r2SCAN+rVV10 with HSE06 band edges gives interstitial H in Ag2MgSiTe4 (I-42m) (in the growth that favours it most) a defect formation energy with E_F halfway between the VBM and CBM of 1.48 eV. r2SCAN with HSE06 band edges predicts that a Li_Mg center in monoclinic MgBe2S3 (Cc) (in the growth environment that most promotes this defect) has a defect formation energy with E_F halfway between the VBM and CBM of -0.22 eV. DFT-HSE06 gives B on Ga's site next to a vacancy of N in wurtzite GaN (P63mc) a (+3/+1) defect level above the top of the valence band of 0.74 eV and a (+3/+1) defect level below the bottom of the conduction band of 2.46 eV. DFT-r2SCAN predicts that a (01-12)-oriented rhombohedral Ba2ZnTeO6 surface (R-3m) (Ba-terminated, with O beneath) has a calculated surface band gap of 2.77 eV.